First-principles data

Crystal  Space group  Functional  Result
MnNi4Pt intermetallic  Cmmm  r2SCAN  CIELAB lightness 83; color coordinate a* 2; b* (CIELAB color) 5; CIE 1976 a,b chroma 5
ScPt3Ga2 intermetallic  P6_3/mmc  r2SCAN  formation energy from the elements -1.00 eV per atom
Cs3Ba(AsO4)2  C2/m  r²SCAN shifted to the HSE06 gap  refractive index along the b axis at 589 nm 1.70; refractive index at 589 nm at 21° to the c axis 1.72; refractive index at 589 nm for light polarized at 29° to a 2.48
PuTeO5  Pbcm  r²SCAN+rVV10  magnitude of the Pu spin magnetic moment with spin-orbit coupling 1.50 μB; net spin moment with SOC 1.85 μB per formula unit
Ru2MnGa intermetallic  P4/mmm  r2SCAN  nearest-neighbour bond length d(Ru–Ga) 2.59 Å; nearest-neighbour bond length d(Ru–Mn) 2.59 Å
Li2SnBr6  R-3  r²SCAN+rVV10 shifted to the HSE06 gap  n_∞ 1.98; optical dielectric constant 3.91; refractive index at 589 nm 2.06; long-wavelength birefringence 0.021; birefringence Δn at 589 nm 0.022; Abbe number 15
TlGd(SeO4)2  P-3m1  r2SCAN  EFG V_zz (Se) -7.22 ×10²¹ V/m²; quadrupole asymmetry parameter for selenium 0.00
AcNiZn intermetallic  P-6m2  r2SCAN  calculated band-gap energy (incl. SOC) 0.00 eV
Rh6SiB2  Immm  r2SCAN  Bader volume averaged over Rh sites 14.0 Å3; Bader volume averaged over Si sites 9.5 Å3; Bader volume averaged over B sites 6.4 Å3
SrCuGa2Si (strontium copper gallium silicide)  Imm2  r2SCAN  calculated E_gap 0.00 eV
Mn3Pd12Sn intermetallic  P4/mmm  r2SCAN  occupation n_3d per Mn atom 5.4; barycentre of the filled part of the Mn 3d band referenced to the Fermi energy -2.87 eV; occupation n_4d per Pd atom 9.4; barycentre of the filled part of the Pd 4d band referenced to the Fermi energy -2.67 eV; occupation n_5s per Sn atom 1.4; barycentre of the filled part of the Sn 5s band referenced to the Fermi energy -7.69 eV
Na2SrAg2As2 (sodium strontium silver arsenide)  R-3m  r2SCAN  magnitude of C_Q(Sr) 3.20 MHz; max. NQR freq. (Sr) 0.534 MHz; EFG V_zz (Ag) 17.9 ×10²¹ V/m²; quadrupole asymmetry parameter for silver 0.00; EFG V_zz (As) -6.97 ×10²¹ V/m²; quadrupole asymmetry parameter for arsenic 0.00
Tl4Pa3NbO12 (thallium protactinium niobium oxide)  Im-3m  r2SCAN  calculated band-gap energy (incl. SOC) 2.28 eV
Ba2Au7Al12 intermetallic  P-6  r2SCAN  Im ε_inter at ħω = 3 eV 15; Im ε_inter at ħω = 5 eV 4.5
K5CrCl8 (potassium chromium chloride)  Cmmm  r²SCAN+U+rVV10  local magnetic moment on Cr 2.76 μB
Nb2V3Pt intermetallic  P6_3/mmc  r2SCAN  Bader volume averaged over Nb sites 15.9 Å3; Bader volume averaged over V sites 12.5 Å3; Bader volume averaged over Pt sites 22.3 Å3